| compound | symmetry | system | method | remark | result |
|---|---|---|---|---|---|
| near-interface In_Al in an a-Al2O3/a-InGa3Zn2O8 stack | - | 2.3 Å into the amorphous Al2O3 from interface 2, at a site bonded to 4 O | HSE06 hybrid DFT | one site in one model | net spin moment (charge state +1) 1 μB; length of the In atom's shortest bond, to O (charge state +1) 2.002 Å; intrinsic atomic orbital (IAO) charge of the In atom (charge state +1) 1.32 e; largest Hirshfeld spin of one atom, on O (charge state +1) 0.55 μB |
| amorphous In-Ga-Zn-O (In:Ga:Zn = 10:1:1) | - | H atom (of a hydroxyl; nearest O at 0.992 and 1.71 Å; its O has Ga at 1.94 Å (which has 5 O), In at 2.31 Å (4 O), In at 2.52 Å (6 O)) at interstitial H (charge -1; as a hydroxyl; nearest metals Ga at 2.5 Å, In at 2.7 Å, In at 2.9 Å, In at 2.9 Å and In at 2.9 Å) | LAK on r2SCAN geometries | such values missed their lab check, which had only other elements; a learned potential made the glass; metals trap two of the electrons, and in HSE06 such forms are almost never as stable as charge +1 | quadrupole coupling C_Q of ²H 0.209 MHz; field-gradient asymmetry η 0.06 |
| β-gallium oxide | - | Ca_Ga-Li_i, charge +1, spin 1/2, on the Ga site with 6 O at a mean 2.00 Å, about C1 symmetry, nucleus: Li with 4 O at 1.74 to 2.26 Å and 3 Ga at 2.34 to 2.54 Å, part of the defect, 5.21 Å from the atom with the most spin | DD-PBE0 on HSE06 geometries | - | isotropic ⁷Li hyperfine coupling a 0.00 MHz; axial ⁷Li hyperfine coupling b (A∥ = a + 2b) 0.19 MHz; quadrupole coupling eQVzz/h of ⁷Li -0.45 MHz; net spin on the atom (in its Voronoi cell) 0.000 electrons |
| amorphous In-Ga-Zn-O (In:Ga:Zn = 1:1:2) | - | O atom (bonded to 1 Ga and 2 Zn; 2.92 Å from the defect) at an O vacancy holding one H (charge +1; as H on metal; the missing O was bonded to 1 Ga and 2 Zn; nearest metals Ga at 1.9 Å, Zn at 1.9 Å, Zn at 2.5 Å, Ga at 3.3 Å and Zn at 3.4 Å) | HSE06 on r2SCAN geometries | such values missed their lab check; a learned potential made the glass | quadrupole coupling C_Q of ¹⁷O 4.21 MHz |
| zinc-blende gallium arsenide | - | Ga_As-Ga_As, charge 0, spin 1, about Cs symmetry, nucleus: Ga with 3 As at 2.44 to 2.52 Å and 1 Ga at 2.56 Å, 2.56 Å from the atom with the most spin, mean of 2 alike | HSE06 hybrid DFT | the ground state is unsure | net spin on the atom (in its Voronoi cell) 0.030 electrons; net s spin on the atom (in its PAW sphere) 0.003 electrons; net p spin on the atom (in its PAW sphere) 0.015 electrons; net d spin on the atom (in its PAW sphere) 0.005 electrons |
| α-alumina | - | C_O-Ga_Al, charge 0, C1 symmetry | RPBE at r2SCAN's lattice | - | bond length C-Ga (at the defect) 1.891 Å |
| cyclo[CH(SiI3)CHCHCHCH] adsorbed on Si/Ti-terminated C54-TiSi2(131) (axes a < b < c) | - | - | r2SCAN+rVV10//rev-vdW-DF2 | the same calculation in rev-vdW-DF2 missed its lab check on binding energies; some starts fell apart, so it may be short-lived | harmonic free energy of adsorption at 10 Pa (200 °C) -0.78 eV; harmonic free energy of adsorption at 10 Pa (300 °C) -0.47 eV; harmonic free energy of adsorption at 10 Pa (400 °C) -0.16 eV |
| gas-phase Mo(N(CH3)2)4 + HCOOH → Mo(N(CH3)2)3(HCOO) + HN(CH3)2 | - | - | ωB97M-V//ωB97X-D3(BJ) | this method missed its lab check on transition metals' reaction enthalpies | reaction enthalpy at 298 K -54.9 kJ/mol; Gibbs energy of reaction at 100 °C and 1 bar -55.6 kJ/mol; Gibbs energy of reaction at 200 °C and 1 bar -56.5 kJ/mol; Gibbs energy of reaction at 300 °C and 1 bar -57.4 kJ/mol; Gibbs energy of reaction at 400 °C and 1 bar -58.3 kJ/mol |
| single copper adatom on titanium (0001) subjected to 3% in-plane biaxial compression | - | - | RPBE | the same calculation in r2SCAN+rVV10 missed its lab check on metal adatoms; the clean slab's structure differs between functionals | adsorption energy from the free atom (negative if bound) -3.086 eV |
| clean Ir(111) single-crystal surface | - | ordered monolayer of the carboxylic acid C11H5F17O2 (R-COOH → RCOO* + ½ H2, R = 1H,1H,2H,2H-perfluorodecyl), 2.24 molecules per nm², 1 per cell | rev-vdW-DF2 | this kind of calculation missed its lab check | monolayer thickness (from the uncoated surface's top atom to the molecules', not counting H) 11.7 Å |
| HfC | Fm-3m | Sc migration by the vacancy mechanism, on Hf's site, paired with a vacancy of Hf | RPBE on r2SCAN geometries | not checked against measurements | solute-vacancy binding energy (positive if they attract) 0.54 eV |
| a-GeSe | - | reaction Ge-Se + HCl → Ge-Cl + H-Se of one molecule with one Ge-Se bond, at one 2.55 Å bond picked for a low transition state, with the attacked Ge bonded to 2 Se, and the leaving Se to 2 Ge at an angle of 107° to the bond, in the product | r2SCAN+rVV10 | a learned potential made the glass; the attacked bond doesn't fully break | distance from the attacked Ge to the leaving Se 2.76 Å; distance from the attacked Ge to the molecule's Cl 2.32 Å; distance from the molecule's Cl to the transferred H 2.87 Å; distance from the leaving Se to the transferred H 1.48 Å |